Within transition-state theory on optB88-vdW//r2SCAN+rVV10, the reaction O-H* + MoOCl4 → O-MoOCl3* + HCl at a full inhibitor layer of butylphosphonic acid (bound by BuPO3H2 + OH* → PC4H10O3* + H2O; 3.4 per nm²), less one molecule per cell, on amorphous SiO2 surface with an OH density of 4.1 nm⁻² (at a gas pressure of 10 Pa, in a 1.45 nm² simulation cell) (remark: not checked against measurements; one patch of a glass that a learned potential made; the slab has a lower form; with estimated vibrations) is found to have a common logarithm of the forward reaction rate coefficient (per second, from the adsorbed state) at 400 °C of -3.1.
Within transition-state theory on r2SCAN+rVV10, the reaction Si-CH3 + H2 → Si-H + CH4 of one molecule with one Si-CH3 bond in amorphous SiCN:H with a hydrogen content of 39 at.% (simulation cell Si36N22C28H54) (attack on Si bonded to 3 N and 1 C, cleaving one 1.86 Å bond to C that carries 3 H and 1 Si, at 109°, 112° and 113° to that bond, site chosen for low TS energy) (remark: not checked against measurements; the glass is a bond-switching model; other bonds change too; may be several orders of magnitude too high; no tunnelling or back reaction) is found to have a base-10 logarithm of the unimolecular rate constant in s⁻¹ for reaction of the pre-reactive complex at 25 °C of -36.6 and a base-10 logarithm of the per-bond reaction rate in s⁻¹ under equilibrium with the gas phase (p = 1 bar, T = 25 °C) of -37.9.
Within r2SCAN on r2SCAN+rVV10 geometries, intact adsorbed ClF3 on amorphous Si3N4 (NH2: 4.3 nm⁻², NH: 4.3 nm⁻²) (surface concentration Γ = 0.86 nm⁻²) (remark: one small patch, and a learned potential made the glass; the surface is metastable, as it has a lower form; at best metastable, as a reacted form is lower) is found to have a vacuum-level shift upon adsorption (vs. the adsorbate-free surface) of 0.97 eV.
the gas-phase abstraction MoOF4 + H → MoOF3 + HF was studied in CCSD(T)//ωB97X-D3(BJ) (remark: the same calculation in ωB97M-V missed its lab check on transition metals' reaction enthalpies), where its enthalpy change of the reaction at 298 K equals -139.5 kJ/mol.
F_O in amorphous In-Ga-Zn-O (In:Ga:Zn = 2:1:2) (O site with Ga–O = 1.90 Å and In–O = 2.04, 2.11 Å before defect formation, EF = E_CBM, chemical potentials from ½F2 and ½O2) was studied in DD-PBE0 (remark: a learned potential made the glass; not checked against measurements; one site in one model), where its E_f (q = +1) equals -0.91 eV and its E_f (q = -1) equals -0.06 eV.
Within r2SCAN+rVV10, FE BaTiO3 (tetragonal, P4mm, (001) orientation) contacted on both sides by TiC(001) electrodes shorted together (17 cation planes thick, ending in BaO, rock-salt TiC strained to fit the film, abrupt single-domain model) (remark: not checked against measurements) is found to have a mean out-of-plane polar cation–anion off-centring in the bulk material of 0.14 Å.
Within DFT-r2SCAN, an O atom (bonded to 3 In; 2.58 Å from the defect) at interstitial H (charge -1; as H on metal; nearest metals Zn at 1.9 Å, In at 1.9 Å, In at 2.1 Å, In at 3.2 Å and In at 3.3 Å) in a-InGaZnO (In:Ga:Zn = 2:2:1) (remark: not checked against measurements; a learned potential made the glass; usually not the lowest form at this charge; without the cell's charged background, about 0.2 eV higher per unit of positive charge; with the core hole its sign may differ) is found to have an O 1s binding energy shift without final-state effects, relative to the O average in the defect-free film of -0.76 eV and an initial-state ΔBE(O 1s) vs. the same atom without the defect of -0.13 eV.
Within HSE06 (partly with r2SCAN force constants) + T-matrix and Boltzmann transport, substitutional bromine (BrGe) in diamond-cubic germanium (space group No. 227) (charge state +1, free-carrier scattering neglected, defect concentration 1 × 10²⁰ cm⁻³) (remark: the same calculation in r2SCAN missed its lab check on dopants that give free carriers; rough, as its electronic state depends on the k-points; rough, as an atom is too loosely held to be harmonic) is found to have a mean phonon-defect scattering rate τ⁻¹ at 0.5 THz from the force-constant perturbation VK alone of 0.15 ns⁻¹, a mean phonon-defect scattering rate τ⁻¹ at 1 THz from the force-constant perturbation VK alone of 3.4 ns⁻¹, a mean phonon-defect scattering rate τ⁻¹ at 1.5 THz from the force-constant perturbation VK alone of 150 ns⁻¹, a mean phonon-defect scattering rate τ⁻¹ at 2 THz from the force-constant perturbation VK alone of 110 ns⁻¹, a mean phonon-defect scattering rate τ⁻¹ at 3 THz from the force-constant perturbation VK alone of 89 ns⁻¹ and a mean phonon-defect scattering rate τ⁻¹ at 4 THz from the force-constant perturbation VK alone of 74 ns⁻¹.
Within B2GP-PLYP-D3(BJ)//ωB97X-D3(BJ), the gas-phase dissociative electron attachment e⁻ + GeMe → Ge⁻ + CH3 (remark: not checked against measurements) is found to have a thermochemical reaction threshold ΔE(0 K) of 1.40 eV.
Within scalar-relativistic MP2, a free pair of neutral krypton and iodine atoms (lowest-energy state found, zero impact parameter, as a function of c.m. collision energy) (remark: not checked against measurements) is found to have an internuclear separation at closest approach for E = 1000 eV of 0.694 Å and an internuclear separation at closest approach for E = 3000 eV of 0.4858 Å.
Within DFT-r2SCAN, a carbon–hydrogen defect pair (C_O–H_i) in monoclinic hafnium(IV) oxide (space group No. 14) (charge +3, at a 3-fold site of O, C1 symmetry, local vibrational mode: the 2nd highest of 5, a bend or wag of H across its bond to C) is found to have a ¹²C→¹³C isotope shift of the harmonic frequency for the defect's C atom of -1.7 cm^-1 and a ¹⁶O → ¹⁸O isotope shift of the harmonic frequency for an O atom 1.43 Å from the defect C atom of -2.7 cm^-1.
Within RPBE + dilute-defect thermodynamics, the calcium self-interstitial (Ca_i) in Al4 Ca1 (space group No. 139) (two Ca atoms sharing one Ca site, pair axis roughly ∥ ⟨001⟩) (remark: not checked against measurements) is found to have an apparent defect formation energy at 300 °C, stoichiometric composition of 3.69 eV, an E_f^eff (300 °C, 0.2 at.% excess Al) of 4.19 eV and an E_f^eff (300 °C, 0.2 at.% excess Ca) of 1.50 eV.